Simulation summary

Crystal  Space group  System  Functional  Remark  Surface energy [J/m²]
Cd2HgF6  Immm, No. 71  (1 0 0)-oriented surface, 7.7 Å thin film  PET-MAD-S 1.6 (machine-learned potential)  -  0.63
zinc silicon nitride  P3m1, No. 156  (11-20)-oriented surface, 13.8 Å thin film  PBEsol  doubtful: it includes the strain energy of another functional's geometry  1.30
SnGeN2  Ima2  (010) surface, 3.8 Å film  PBEsol  -  1.23
MoCo2B4  Immm, No. 71  (0 0 1)-oriented surface, 12.4 Å thin film  PBEsol  -  2.65
Ta2W  P4/mmm  (110) surface, 9.2 Å film  EAM (force field)  -  2.11
scheelite-type CaZnF4  -  (0 0 1)-oriented surface, 5.5 Å thin film  r²SCAN  -  0.59
Ti4Al2CN  P-3m1, No. 164  (10-10)-oriented surface, 10.5 Å thin film  PBE  -  2.55
ruthenium metal  -  (11-20)-oriented surface, 8.2 Å thin film  PBE  -  3.42
HfTi3  P63/mmc  (0001) surface, 9.3 Å film  PBEsol  -  2.06
WTi5C6  C2/m, No. 12  (1 0 0)-oriented surface, 12.8 Å thin film  LDA  -  2.07
beta-Ga2Se3  Cc  (010) surface, 17.5 Å film  PET-OMAD-S (machine-learned potential)  -  0.36
rock-salt rubidium chloride  Fm-3m, No. 225  (0 0 1)-oriented surface, 13.1 Å thin film  PBEsol  -  0.12
IrO2  P42/mnm  (001) surface, 4.8 Å film  PBE  -  2.56
ordered Ta0.75Nb0.25C  P4/mmm, No. 123  (1 1 0)-oriented surface, 4.5 Å thin film  PET-MAD-S 1.6 (machine-learned potential)  -  1.83
ordered Cd0.5Zn0.5Se0.5Te0.5  P3m1, No. 156  (11-20)-oriented surface, 4.4 Å thin film  PBE  -  0.18
RuCuAl4  I422, No. 97  (1 0 0)-oriented surface, 9.0 Å thin film  PET-OMAD-S (machine-learned potential)  -  1.82